DFT results

BiF5 in I4/m, Hf_Bi, 1 out of 4 by PBE → total spin magnetic moment of the cell 1 μB, largest single-site spin moment (m_max) 0.497 μB
InS in Pnnm, (010) surface plane, 5.3 Å thick film by PBE → mean nearest-neighbour (NN) spacing 2.651 Å, extent of the slab's atomic coordinates along the surface normal 2.747 Å, min. internuclear distance 2.651 Å
MoSSe in P63mc, sheet, 3 layers by r²SCAN → theoretical minimum vertical band gap 0.482 eV
Y2O2Se in P-3m1, (11-20) surface, 5.8 Å film by PBE → specific surface energy 1.0 J/m2
PbEuS2 in R-3m by r²SCAN → largest single-site spin moment (m_max) 6.532 μB
HfSiGeN4 in Cm by PBEsol → ρ_calc 7.460 g/cm^3, mean nearest-neighbour (NN) spacing 1.883 Å, lattice parameter a 10.18 Å, unit-cell edge length b 5.918 Å, cell length c 5.985 Å, ∠(a, c) of the conventional cell 124.1 degrees
InMnNi2 in Fm-3m, (110) surface plane, 6.4 Å thick film by PBE → net magnetization 1.1 μB/atom
Ge3Sn in P-4m2 by WC → DOS within ~0.4 eV of E_F 0.083 states/eV per atom